Simulation summary

thallium-doped diamond (Fd-3m, 1.56% of C sites substituted, 2.8×10²¹ cm⁻³), periodic array of neutral dopants, at the undoped r2SCAN lattice, no spin-orbit coupling by TASK on r2SCAN geometries (remark: not checked against measurements; the valence band edge is ill-defined) -> computed mean energy of the second-lowest minority-spin impurity band in the gap (above the valence band edge) 1.14 eV, computed bottom of the second-lowest minority-spin impurity band in the gap (above the valence band edge) 0.96 eV, computed top of the second-lowest minority-spin impurity band in the gap (above the valence band edge) 1.47 eV, filling of the second-lowest minority-spin impurity band in the gap 53 %, share on Tl of the second-lowest minority-spin impurity band in the gap 25 %, share on Tl's neighbors of the second-lowest minority-spin impurity band in the gap 35 %
Mg-substituted 4H-SiC (P63mc, dopant concentration 7.6×10²⁰ cm⁻³, 1.56% of C positions), periodic array of neutral dopants, site beside 4 Si (hexagonal), at the undoped r2SCAN lattice, site symmetry m, no spin-orbit coupling by LAK on r2SCAN geometries (remark: not checked against measurements; another form is close in energy, and other methods may prefer it) -> computed mean energy of the second-lowest minority-spin impurity band in the gap (above the valence band edge) 2.47 eV, computed bottom of the second-lowest minority-spin impurity band in the gap (above the valence band edge) 2.40 eV, computed top of the second-lowest minority-spin impurity band in the gap (above the valence band edge) 2.51 eV, filling of the second-lowest minority-spin impurity band in the gap 0.0 %, share on Mg of the second-lowest minority-spin impurity band in the gap 8 %, share on Mg's neighbors of the second-lowest minority-spin impurity band in the gap 43 %
In-substituted 4H-SiC (P63mc, dopant concentration 3.8×10²⁰ cm⁻³, 0.781% of C positions), periodic array of neutral dopants, site beside 4 Si (hexagonal), at the undoped r2SCAN lattice, site symmetry 3m, no spin-orbit coupling by TASK on r2SCAN geometries (remark: not checked against measurements; another form is close in energy, and other methods may prefer it) -> computed mean energy of the second-lowest minority-spin impurity band in the gap (above the valence band edge) 1.78 eV, computed bottom of the second-lowest minority-spin impurity band in the gap (above the valence band edge) 1.59 eV, computed top of the second-lowest minority-spin impurity band in the gap (above the valence band edge) 2.01 eV, filling of the second-lowest minority-spin impurity band in the gap 50 %, share on In of the second-lowest minority-spin impurity band in the gap 33 %, share on In's neighbors of the second-lowest minority-spin impurity band in the gap 26 %
GaN (P63mc) with Sn on 2.78% of the N sites (1.2×10²¹ cm⁻³), periodic array of neutral dopants, at the undoped r2SCAN lattice, no spin-orbit coupling by r²SCAN (remark: not checked against measurements) -> computed mean energy of the second-lowest minority-spin impurity band in the gap (above the valence band edge) 1.63 eV, computed bottom of the second-lowest minority-spin impurity band in the gap (above the valence band edge) 1.36 eV, computed top of the second-lowest minority-spin impurity band in the gap (above the valence band edge) 2.20 eV, filling of the second-lowest minority-spin impurity band in the gap 87 %, share on Sn of the second-lowest minority-spin impurity band in the gap 35 %, share on Sn's neighbors of the second-lowest minority-spin impurity band in the gap 25 %